Computed values

rhombohedral Rb₄Fe₁₀O₁₇ (R3, no. 146)
functional: DFT-r2SCAN
net moment: 0.00 μB per atom